Calculated properties

At the PBEsol level, LaPt3Al2 in P6/mmm shows an electronic DOS in a window of about ±0.4 eV centered on the Fermi energy of 0.380 states/eV per atom.
According to r²SCAN+D3(BJ)-ATM, Sr2ZnGeN (010) in P2_1/m, no. 11 (film thickness 9.4 Å) has an electron work function of 3.2 eV.
At the HISS level, neutral interstitial hydrogen (H_i) in LaNi6Si4 in P-6m2, no. 187 (cell size N_atoms = 33) shows an electronic DOS in a window of about ±0.4 eV centered on the Fermi energy of 0.389 states/eV per atom.
At the HSE06 level, ordered Hf1.5Zr0.5Co in Pmc2_1, no. 26 shows an electronic DOS in a window of about ±0.4 eV centered on the Fermi energy of 0.529 states/eV per atom.
According to r²SCAN+SOC, neutral interstitial hydrogen (H_i) in Sr2In2Al in C2/m, no. 12 (cell size N_atoms = 30) has an electronic DOS in a window of about ±0.4 eV centered on the Fermi energy of 0.451 states/eV per atom.
At the r2SCAN level, a neutral zirconium vacancy defect (Vac_Zr) in ZrMoSi4C6 in Pmm2, no. 25 (vs. pure elements, 48 atoms/cell) shows a defect formation energy of 2.9 eV.
According to BLYP, LaAu2GaSi (100) in P4/nmm, no. 129 (film thickness 8.7 Å) has a calculated bandgap energy of 0.0 eV.
At the PBEsol level, the (010) surface of SrSbS2I in P21/m (7.9 Å film) shows an ionization potential (IP) of 5.0 eV.
According to PBEsol, a neutral zirconium-on-zinc antisite defect (Zr_Zn) in Sc2ZrZn in P4/mmm, no. 123 (cell size N_atoms = 32) has an electronic DOS in a window of about ±0.4 eV centered on the Fermi energy of 1.199 states/eV per atom.
At the r2SCAN level, a (101) thin film of VCu2 (slab thickness ca. 10 Å, Miller indices {331} in the underlying cubic lattice, Ag substitution at the outermost Cu positions) shows an electronic DOS in a window of about ±0.2 eV centered on the Fermi energy of 0.775 states/eV per atom, a spin polarization ratio near the Fermi energy of -1.76 % and a maximum atom-resolved spin moment of 1.402 Bohr magnetons.
According to HSE06, Sc substituting for Al in BaAl2O4 in P6322 (1 in 12) has a lattice constant a of 5.250 Å, a unit-cell edge length c of 8.942 Å, a doped-site bond distance d_avg, averaged over the 4 nearest neighbours of 1.939 Å and a relative change in volume per atom of 2.279 %.
At the TM level, a neutral tungsten-on-tantalum antisite defect (W_Ta) in TaWGeSi3 in P4mm, no. 99 (cell size N_atoms = 24) shows an electronic DOS in a window of about ±0.4 eV centered on the Fermi energy of 0.236 states/eV per atom.
At the vdW-DF level, IrCoCuAl in F-43m (remark: doubtful: it includes the strain energy of another functional's geometry) shows a heat of formation of -0.2 eV atom⁻¹.
At the r²SCAN+SOC level, SrMg2PtGe (100) in I4mm, no. 107 (film thickness 6.6 Å) shows an electronic DOS in a window of about ±0.2 eV centered on the Fermi energy of 0.524 states/eV per atom.
According to r2SCAN, lead substituting for silicon (Pb_Si) in hexagonal pentaniobium trisilicide (1/12 substitution) has a lattice constant a of 7.595 Å, a unit-cell edge length c of 5.286 Å, a doped-site bond distance d_avg, averaged over the 11 nearest neighbours of 2.920 Å and a relative change in volume per atom of 2.236 %.
At the SevenNet-l3i5 (machine-learned potential) level, LaPdNiGe2 in P4/nmm, no. 129 shows a K0 of 113 GPa.
At the r²SCAN+D3(BJ)-ATM level, MgVO3 in Cmcm shows a maximum atom-resolved spin moment of 0.789 Bohr magnetons.
According to PET-MAD-S 1.6 (machine-learned potential), rhenium substituting for copper (Re_Cu) (site 1 of 2) in kesterite CZTSe in I-4, no. 82 (1/10 substitution) has a ΔE_sub of 3.4 eV.
At the OFR2 level, a neutral Sc interstitial in Sc2S3 in R-3 (30-atom cell) (remark: doubtful) shows a total magnetic moment per cell of 0.125 Bohr magnetons and a maximum atom-resolved spin moment of 0.039 Bohr magnetons.
At the HSE06 level, a neutral silver self-interstitial (Ag_i) in PtAg15 in P-6m2, no. 187 (cell size N_atoms = 32) shows an electronic DOS in a window of about ±0.4 eV centered on the Fermi energy of 0.238 states/eV per atom.
At the PBEsol+DMFT level, monoclinic cobalt diantimonide in P2_1/c, no. 14 shows a largest long-lived d-shell local moment in the paramagnetic state of 0.000 Bohr magnetons, a largest instantaneous d-shell magnetic moment of 1.343 Bohr magnetons and a quasiparticle mass enhancement factor m*/mb of 1.196.
According to r²SCAN+rVV10, the (001) surface of CaCo4Sn6 in I-42m (9.3 Å film) has an electron work function of 4.7 eV.
At the r2SCAN level, Ti2TaSi2 (100) in P4/mbm, no. 127 (film thickness 10.0 Å) shows an electronic DOS in a window of about ±0.2 eV centered on the Fermi energy of 0.779 states/eV per atom.
At the HSE06 level, Sc3Cu3SiGe2 (10-10) in P-62m, no. 189 (film thickness 22.2 Å) shows an electronic DOS in a window of about ±0.2 eV centered on the Fermi energy of 0.133 states/eV per atom.
According to r2SCAN, TaNb2Mo3Co15Pt3 in P1 has a net magnetic moment μ of 0.5 μ_B/atom.
According to LDA, Mg2CdHgSe4 (11-20) in P3m1, no. 156 (film thickness 6.4 Å) (remark: doubtful: it includes the strain energy of another functional's geometry) has a surface energy of 0.5 J/m².
According to MACE-MPA-0 (machine-learned potential), Ti2NbB4 in Immm, no. 71 has a heat of formation of -0.9 eV atom⁻¹.
According to r²SCAN+SOC, a neutral molybdenum self-interstitial (Mo_i) in Ta2Nb2MoP5 in P-6m2, no. 187 (cell size N_atoms = 30) has an electronic DOS in a window of about ±0.4 eV centered on the Fermi energy of 0.389 states/eV per atom.
According to PBEsol, CaNiIn2 in Cmcm, no. 63 has a heat of formation of -0.4 eV atom⁻¹.
At the r2SCAN level, LiTbSe2 in R-3m shows a maximum atom-resolved spin moment of 5.942 Bohr magnetons.
According to HSE06, Sr2La2MgIn3 in R3m, no. 160 has an electronic DOS in a window of about ±0.4 eV centered on the Fermi energy of 0.571 states/eV per atom.
According to LDA, gold substituting for palladium (Au_Pd) (next to 2 Mg and 10 Pd) in MgPd5 in R32, no. 155 (1/20 substitution) (remark: doubtful: it includes the strain energy of another functional's geometry) has a ΔE_sub of -0.2 eV.